DFT-PBEsol gives In at the Si position in willemite-II Si3N4 (sublattice concentration 1/12) (remark: doubtful: it includes the strain energy of another functional's geometry) a substitutional energy of 4.71 eV.
DFT (r2SCAN) gives tetragonal Al2GaPSb2 (I-4m2, no. 119) an atomic volume of 26.0 Å³ per atom.
HSE06@PBE predicts that a neutral vacant Se site in rhombohedral PbCdSSe (R3m, no. 160) (28-atom supercell) has a calculated largest energy gap near the Fermi level of 0.846 eV and a calculated E_gap (HOMO-LUMO) of 0.352 eV.
PET-OMat-S (machine-learned potential) predicts that the (11-20) face of rhombohedral InAu2BiSb2 (R3m, no. 160) (film 7.0 angstroms in thickness) has a γ_surf of 0.34 J/m².
GFN1-xTB (tight binding) gives a neutral Ge vacancy (site 5 of 5) in Ge5Si9 (R3m) (42-atom cell) a calculated E_gap (HOMO-LUMO) of 0.000 eV.
DFT (LDA) gives trigonal InAl3Ga2As6 (P3m1, no. 156) (remark: doubtful: it includes the strain energy of another functional's geometry) an InGa5As6–InAl5As6 mixing energy (P3m1 endmembers as reference) of 0.984 meV/atom.
MACE-MPA-0 (machine-learned potential) predicts that rhombohedral NaBiSn2O6 (R3, no. 146) has an atomic volume of 13.4 Å³ per atom.
PBE+D3(BJ) predicts that Br at the Se position (site 7 of 7) in monoclinic ordered NbWS0.5Se3.5 (Pm, no. 6) (sublattice concentration 1/14) has an electronic density of states near the Fermi level (within about 0.4 eV) of 0.291 states/eV per atom.
rev-vdW-DF2 gives an isolated sheet of trigonal VSe2 (P-3m1, no. 164) (4 ML) (remark: not the ground state) an electronic density of states near the Fermi level (within about 0.2 eV) of 0.740 states/eV per atom, a spin polarization near the Fermi level of 0.28 % and a maximum atom-resolved spin moment of 0.268 μ_B.
DFT-PBEsol predicts that the (010) face of orthorhombic HfZrTiN3 (Imm2, no. 44) (film 4.4 angstroms in thickness) has a γ_surf of 1.61 J/m².
DFT (r2SCAN) predicts that a neutral vacant Nb site in trigonal Hf2NbCN2 (P3m1, no. 156) (24 atoms per supercell, pure elements as reference) has a formation energy of 2.45 eV.
revPBE gives tetragonal ordered Ge0.5Si0.5O2 (P-421m, no. 113) a calculated electronic band gap of 2.67 eV.